Al₅N₂P₂As [Imm2] | DFT (LDA) (remark: doubtful) | hole effective mass (harmonic mean over directions): 0.502 m_0
MgTl₂O₂ [R3̄m] | r²SCAN+rVV10 | hole effective mass (harmonic mean over directions): 0.630 m_0
CaMgPCl [R-3m] | r²SCAN+D3(BJ) | hole effective mass (harmonic mean over directions): 0.672 m_0
Ca₄Mg₂Te₅S [C2/m] | DFT (PBEsol) | hole effective mass (harmonic mean over directions): 0.365 m_0 | Hill shear modulus: 27.36 GPa | Young's modulus (Voigt–Reuss–Hill average): 68.12 GPa | highest Γ-point phonon frequency of the simulation cell: 252.6 cm⁻¹ | Poisson's ratio from the Hill-averaged bulk and shear moduli: 0.245 | longitudinal sound velocity v_l (polycrystalline): 4.321 km/s
K₂ScTlI₆ [R3] | DFT (PBEsol) | hole effective mass (harmonic mean over directions): 1.093 m_0 | Hill shear modulus: 4.00 GPa | Young's modulus (Voigt–Reuss–Hill average): 10.89 GPa | elastic stiffness c11: 21.81 GPa | elastic stiffness c12: 14.18 GPa
Cd₆TeSe₅ [P31m] | TM | hole effective mass (harmonic mean over directions): 0.235 m_0 | CdSe–CdTe mixing energy (P63mc endmembers as reference): 3.842 meV/atom
ZnCdAl₂I₈ [P1] | r²SCAN+D3(BJ) (remark: doubtful) | hole effective mass (harmonic mean over directions): 1.749 m_0
Al₂Sn₂Si₂O₁₁ [P1̄] | r²SCAN+D3(BJ) | hole effective mass (harmonic mean over directions): 3.351 m_0 | Hill shear modulus: 26.19 GPa | Young's modulus (Voigt–Reuss–Hill average): 64.38 GPa | highest Γ-point phonon frequency of the simulation cell: 1005 cm⁻¹ | Poisson's ratio from the Hill-averaged bulk and shear moduli: 0.229
Rb₂NaAgTiSe₄ [C222] | DFT (r2SCAN) | hole effective mass (harmonic mean over directions): 0.950 m_0 | highest Γ-point phonon frequency of the simulation cell: 332.3 cm⁻¹
BeZn₅O₆ [P31m] | DFT (r2SCAN) | hole effective mass (harmonic mean over directions): 0.807 m_0 | highest Γ-point phonon frequency of the simulation cell: 706.1 cm⁻¹ | BeO–ZnO mixing energy (P63mc endmembers as reference): 26.42 meV/atom
Li₂TiTeO₆ [R3] | r²SCAN+D3(BJ)-ATM | hole effective mass (harmonic mean over directions): 3.331 m_0 | highest Γ-point phonon frequency of the simulation cell: 704.3 cm⁻¹
BaGa₂As₂ [R3̄m] | MGGAC | hole effective mass (harmonic mean over directions): 0.132 m_0
Pb3Sn2S3Se2 [R3m] | hybrid DFT (HSE06) (remark: doubtful) | hole effective mass (harmonic mean over directions): 0.095 m_0
Rb₅AuI₄ [I4/mmm] | DFT (PBEsol) | hole effective mass (harmonic mean over directions): 1.894 m_0 | Hill shear modulus: 5.22 GPa | Young's modulus (Voigt–Reuss–Hill average): 13.53 GPa | elastic stiffness c11: 17.84 GPa | elastic stiffness c12: 12.39 GPa
La₂LuAlS₆ [R3] | DFT (PBEsol) | hole effective mass (harmonic mean over directions): 0.510 m_0 | Hill shear modulus: 23.81 GPa | Young's modulus (Voigt–Reuss–Hill average): 62.76 GPa | elastic stiffness c11: 124.5 GPa | elastic stiffness c12: 72.76 GPa
RbTaOI₃Br [P1] | rVV10 | hole effective mass (harmonic mean over directions): 0.746 m_0 | Hill shear modulus: 12.94 GPa | Young's modulus (Voigt–Reuss–Hill average): 32.07 GPa | highest Γ-point phonon frequency of the simulation cell: 445.5 cm⁻¹ | RbTaOBr₄–RbTaOI₄ mixing energy (C2 endmembers as reference): -0.017 meV/atom | Poisson's ratio from the Hill-averaged bulk and shear moduli: 0.240
Ra₃SrO₄ [Cmmm] | DFT (PBEsol) | hole effective mass (harmonic mean over directions): 0.847 m_0 | Hill shear modulus: 36.14 GPa | Young's modulus (Voigt–Reuss–Hill average): 93.04 GPa | Poisson's ratio from the Hill-averaged bulk and shear moduli: 0.287 | longitudinal sound velocity v_l (polycrystalline): 3.871 km/s
Na₄Be₄As₃P [Imm2] | DFT (PBEsol) | hole effective mass (harmonic mean over directions): 0.341 m_0 | Hill shear modulus: 36.41 GPa | Young's modulus (Voigt–Reuss–Hill average): 87.23 GPa | highest Γ-point phonon frequency of the simulation cell: 629.1 cm⁻¹ | NaBeP–NaBeAs mixing energy (P63/mmc endmembers as reference): 3.178 meV/atom | Poisson's ratio from the Hill-averaged bulk and shear moduli: 0.198
Ba₂SeS₅ [C2] | DFT (r2SCAN) | hole effective mass (harmonic mean over directions): 0.860 m_0 | highest Γ-point phonon frequency of the simulation cell: 472.9 cm⁻¹
SbLaO₃ [R3m] | PBEsol+SOC | hole effective mass (harmonic mean over directions): 1.333 m_0
ZrPtPb [F-43m] | MS1 | hole effective mass (harmonic mean over directions): 0.323 m_0
Ba2ZnSn [Fm-3m] | HSE12+SOC (remark: doubtful: the gap is so narrow that the bands may be inverted) | hole effective mass (harmonic mean over directions): 0.117 m_0
Y₂BiSbTe₆ [Pm] | GLLB-SC | hole effective mass (harmonic mean over directions): 0.451 m_0
Sr2BaPbS4 [P2/m] | DFT (r2SCAN) | hole effective mass (harmonic mean over directions): 0.807 m_0
TiGeN2O [Cc] | OFR2 | hole effective mass (harmonic mean over directions): 1.933 m_0 | Ge₂N₂O–Ti₂N₂O mixing energy (Cmc21 endmembers as reference): 32.84 meV/atom
diindium pentatelluride(I) | rVV10 (remark: doubtful) | hole effective mass (harmonic mean over directions): 0.935 m_0
LiHfNO [P-6m2] | TASK | hole effective mass (harmonic mean over directions): 1.211 m_0
CdLuNO [Pmma] | DFT (PBEsol) | hole effective mass (harmonic mean over directions): 0.672 m_0 | Hill shear modulus: 41.42 GPa | Young's modulus (Voigt–Reuss–Hill average): 111.4 GPa | Poisson's ratio from the Hill-averaged bulk and shear moduli: 0.345 | longitudinal sound velocity v_l (polycrystalline): 4.468 km/s
InGa₆P₇ [R3m] | r²SCAN+D4 | hole effective mass (harmonic mean over directions): 0.337 m_0
Na2LaBiTe4 [P2/m] | DFT (r2SCAN) | hole effective mass (harmonic mean over directions): 0.414 m_0
SrLa₂Te₂F₄ [I4/mmm] | r²SCAN+D3(BJ) | hole effective mass (harmonic mean over directions): 0.461 m_0
Li2CdSnTe4 [I-42m] | SOGGA11 | hole effective mass (harmonic mean over directions): 0.461 m_0